{"compound": "threefold-coordinated Ge atom with one dangling bond and three Ge neighbours, near the interface between Al2O3 and Ge(001)", "system": "0.6 Å into the Ge from interface 2, the lower (001) face of Ge against Al2O3, total charge +1, reaction: Ge-H + H in a bond of the channel → bare Ge + H2", "method": "HSE06 hybrid DFT", "remark": "one path at one site in one model; an end point may not be fully relaxed; more than one step, with one saddle converged; not checked against measurements", "energy of the transition state with respect to a lone neutral dangling bond, a free H2 molecule and a hole at the Ge VBM [eV]": 1.23}
{"compound": "Si dangling bond (backed by two O and one Ge) near the interface of SiO2 on Ge(001)", "system": "1.1 Å into the amorphous SiO2 from interface 2, total charge +1, reaction: Si-H + H on an anion → bare Si + H2", "method": "HSE06 hybrid DFT", "remark": "one path at one site in one model; the bonds that change differ from those named; this method missed its lab check", "energy of the transition state with respect to a lone neutral dangling bond, a free H2 molecule and a hole at the Ge VBM [eV]": 0.01, "product-state energy referenced to the neutral dangling bond alone, gaseous H2 and a hole at the valence band edge of Ge [eV]": -1.23}
{"compound": "threefold-coordinated Ge atom with one dangling bond and three Ge neighbours, near the interface between GeO2 and Ge(001)", "system": "1.5 Å into the Ge from interface 2, total charge +1, reaction: Ge-H + H on an anion → bare Ge + H2", "method": "HSE06 hybrid DFT", "remark": "one path at one site in one model; not checked against measurements", "energy of the transition state with respect to a lone neutral dangling bond, a free H2 molecule and a hole at the Ge VBM [eV]": 0.61}
{"compound": "threefold-coordinated Ge atom with one dangling bond and three Ge neighbours, near the interface between HfO2 and Ge(001)", "system": "0.7 Å into the Ge from interface 2, the lower (001) face of Ge against HfO2, total charge +1, reaction: Ge-H + H in a bond of the channel → bare Ge + H2", "method": "HISS", "remark": "one path at one site in one model; an end point may not be fully relaxed; may include a change elsewhere in the stack; more than one step, with one saddle converged; not checked against measurements", "energy of the transition state with respect to a lone neutral dangling bond, a free H2 molecule and a hole at the Ge VBM [eV]": 0.82}